Q: What does GGA-PBE give for the (010) face of orthorhombic ordered NbAs0.5P0.5 [Imm2, no. 44] (3.4 Å thick film)?
A: The electron affinity (EA) is 4.78 eV.

Task: estimate the rSCAN result for Ga on the Sn site (site 2 of 3) in rhombohedral ordered Sn0.3Si0.7 [R3m, no. 160] (1 in every 12 substituted) (remark: doubtful: it includes the strain energy of another functional's geometry).
Answer: substitution energy -0.25 eV

Q: What does PET-OMat-S (machine-learned potential) give for YLuN2 [P4/mmm]?
A: The cell volume per atom is 14.1 A^3/atom.

Q: What does GGA-PBEsol give for monoclinic ordered In0.5Ga0.25Al0.25As [Cm, no. 8]?
A: The bulk modulus B_0 is 63 GPa.

Q: What does PBE+D3(BJ) give for the (11-20) face of rhombohedral AlGaNP [R3m, no. 160] (7.1 Å thick film)?
A: The ionization energy is 5.40 eV.

Task: estimate the GGA-PBEsol result for orthorhombic W2Ta2CN3 [Fmm2, no. 42].
Answer: cell volume per atom 10.4 A^3/atom

Q: What does PBE+U give for the (100) face of orthorhombic ordered Zr0.5Ti0.5O2 [Pmn2_1, no. 31] (5.8 Å thick film)?
A: The ionization energy is 7.28 eV.

Task: estimate the GGA-PBE result for the (100) face of monoclinic ordered Hf0.5Ti0.5O2 [C2/m, no. 12] (5.0 Å thick film) (remark: doubtful: it includes the strain energy of another functional's geometry).
Answer: surface formation energy 1.13 J/m2

Q: What does GGA-PBEsol give for monoclinic GeCSi3 [Cm, no. 8]?
A: The density of states within about 0.4 eV of the Fermi energy is 0.088 states/eV per atom.

Task: estimate the GGA-PBEsol result for monoclinic AlGaY3N5 [Cm, no. 8].
Answer: calculated largest E_g near the Fermi energy 0.896 eV and calculated energy gap between occupied and unoccupied states 0.896 eV

Q: What does LAK give for neutral interstitial F in cubic lithium barium fluoride (LiBaF3) [Pm-3m, no. 221] (40-atom host supercell, chemical potentials taken from the elemental phases) (remark: doubtful: it includes the strain energy of another functional's geometry)?
A: The defect formation energy is 1.61 eV.

Task: estimate the GGA-PBEsol result for the (111) face of L12 Fe3Ge (8.3 Å thick film).
Answer: WF 4.78 eV

Task: estimate the HSE result for the (11-20) face of wurtzite mercury sulfide [P6_3mc, no. 186] (8.3 Å thick film).
Answer: calculated minimum direct energy gap 1.805 eV
Experiment gives bulk HgS (α, P3121) a band gap of 2.03 eV (direct).

Q: What does PBE+D3(BJ) give for a 2D sheet of monoclinic TaAlTe4 [P2/m, no. 10] (thickness 1 layer) (remark: doubtful: the k-mesh, or the interpolation on it, may be too coarse)?
A: The density of states within about 0.2 eV of the Fermi energy is 0.267 states/eV per atom.

Q: What does SCAN give for a 2D sheet of ordered Sb2S1.5Te1.5?
A: The electron affinity (EA) is 4.75 eV.

Q: What does GGA-PBE give for the (110) face of monoclinic Ga4GeS8 [C2/m, no. 12] (7.0 Å thick film) (remark: doubtful: the cells may differ in a second way, such as a distortion that only some of them made, so their differences needn't come from the stated change)?
A: The average distance from each atom to its closest neighbor is 2.249 Å, the film thickness (nucleus to nucleus) is 6.973 Å and the shortest interatomic distance is 2.202 Å.

Q: What does LDA give for a 2D sheet of monoclinic ordered W0.5Mo0.5S2 [Cm, no. 8] (2L) (remark: doubtful)?
A: The electron affinity (EA) is 4.25 eV.

Q: What does MACE-MPA-0 (machine-learned potential) give for monoclinic Zr4Hf4SiCN6 [P2/m, no. 10]?
A: The Debye temperature from elastic constants is 485.6 K.

Task: estimate the GGA-PBE result for the (100) face of monoclinic ordered W0.5Mo0.5Si2 [C2/m, no. 12] (8.1 Å thick film) (remark: doubtful: it includes the strain energy of another functional's geometry).
Answer: surface formation energy 2.37 J/m2

Q: What does GGA-PBE give for Bi on the Sn site (site 2 of 2) in hexagonal tin carbide (SnC) [P6_3mc, no. 186] (1 in every 16 substituted) (remark: doubtful)?
A: The net spin magnetization integrated over the cell is 0.001 μB and the largest atomic spin magnetic moment is 0.000 μB.

Q: What does GGA-PBEsol give for the (11-20) surface of Sn2GeSi [R3m] (6.5 Å film, hydrogen-capped)?
A: The electron affinity (EA) is 3.64 eV.

Q: What does r²SCAN give for Ti substituting for Hf in HfZr3C4 [Cmmm] (under -2.4% of biaxial strain in the (110) plane, 1 in 4)?
A: The density of states within about 0.4 eV of the Fermi energy is 0.132 states/eV per atom.

Task: estimate the r²SCAN result for the neutral F interstitial in rutile tin dioxide (24-atom supercell).
Answer: net spin magnetization integrated over the cell 1 μB and largest atomic spin magnetic moment 0.359 μB

Q: What does r²SCAN give for orthorhombic WSnNb2S4Se4 [Pmm2, no. 25] (remark: doubtful: it includes the strain energy of another functional's geometry)?
A: The alloy formation enthalpy from the Pmm2 parent compounds NbWS2Se2 and NbSnS2Se2 is 39.81 meV atom⁻¹.